We ran r2SCANh on Cu24P8TeSe16S15 (P1, no. 1) and found that its net spin moment is 0.00 μB per atom.

When Y2Zr2N3 (R-3m, no. 166) is calculated with r2SCAN meta-GGA (remark: the magnetic order is undecided), the net spin moment is 0.14 μB per atom.

When FeCoSi (P-3m1, no. 164) is calculated with r2SCAN meta-GGA, the net spin moment is 1.00 μB per atom.

When CuZnPdO4 (Imma) is calculated with r2SCAN meta-GGA, the net spin moment is 0.00 μB per atom.

When LaTiGe3 (P63/mmc, no. 194) is calculated with r2SCAN meta-GGA, the net spin moment is 0.00 μB per atom.

When NbGe (P213, no. 198) is calculated with r2SCAN meta-GGA, the net spin moment is 0.00 μB per atom.

We ran r2SCAN meta-GGA on Ba2BiScO6 (Fm-3m, no. 225) and found that its net spin moment is 0.00 μB per atom.

When Mg15ZnSn16O48 (R3, no. 146) is calculated with r2SCANh, the net spin moment is 0.00 μB per atom.

We ran r2SCAN+rVV10 on Sc2Ti3Si4 (P21/c, no. 14) and found that its net spin moment is 0.00 μB per atom.

When rhombohedral MoB2 is calculated with r2SCAN meta-GGA, the net spin moment is 0.00 μB per atom.

When KSCN (Pnma) is calculated with r2SCAN meta-GGA, the net spin moment is 0.00 μB per atom.

When LiV2N3 (Cmcm) is calculated with r2SCAN meta-GGA (remark: the magnetic order is undecided), the net spin moment is 0.00 μB per atom.

We ran r2SCAN meta-GGA on HfMoP (P-62m, no. 189) and found that its net spin moment is 0.00 μB per atom.

We ran r2SCAN meta-GGA on Ba2HfTiO6 (P4mm) and found that its net spin moment is 0.00 μB per atom.

When La2Al4O9 (Pbam) is calculated with HSE06 hybrid DFT, the net spin moment is 0.00 μB per atom.

When AuGa24B7N32 (P1) is calculated with r2SCAN meta-GGA (remark: the magnetic order is undecided), the net spin moment is 0.03 μB per atom.

We ran r2SCAN meta-GGA on YAgSi (P-62m, no. 189) and found that its net spin moment is 0.00 μB per atom.

When Mn2Pd6B (P4/mmm, no. 123) is calculated with r2SCAN meta-GGA, the net spin moment is 1.03 μB per atom.

We ran r2SCAN+rVV10 on tetragonal scheelite BiVO4 (I41/a) and found that its net spin moment is 0.00 μB per atom.

When Fe5Al3Ge2 (Cmcm) is calculated with r2SCAN meta-GGA, the net spin moment is 0.00 μB per atom.

We ran r2SCAN+rVV10 on LiUF5 (I41/a, no. 88) (remark: the magnetic order is undecided) and found that its net spin moment is 0.29 μB per atom.

When GeS (Cmcm, no. 63) is calculated with r2SCAN+D4, the net spin moment is 0.00 μB per atom.

We ran optB86b-vdW on Pb3Bi2Se6 (R-3m) and found that its net spin moment is 0.00 μB per atom.

When Mg2Cu (Fddd) is calculated with r2SCAN meta-GGA, the net spin moment is 0.00 μB per atom.

We ran r2SCAN+U on orthorhombic CaVO3 (Pnma, no. 62) and found that its net spin moment is 0.00 μB per atom.

When Ba2FeUO6 (I4/mmm, no. 139) is calculated with r2SCAN+U, the net spin moment is 0.00 μB per atom.

When Cu2GaAlTe4 (I-4, no. 82) is calculated with HSE06 hybrid DFT, the net spin moment is 0.00 μB per atom.

We ran r2SCANh on Zn4ZrTi5O16 (Cm) and found that its net spin moment is 0.00 μB per atom.

We ran DFT (PBEsol) on ordered ThSb0.5P0.5 (R-3m, no. 166) and found that its net spin moment is 0.00 μB per atom.

When CaGa2Se4 (Fddd) is calculated with HSE06 hybrid DFT, the net spin moment is 0.00 μB per atom.

When CaPt3O6 (Cmmm, no. 65) is calculated with HSE06 hybrid DFT, the net spin moment is 0.00 μB per atom.

When YZr3N4 (Cmmm) is calculated with r2SCAN meta-GGA, the net spin moment is 0.00 μB per atom.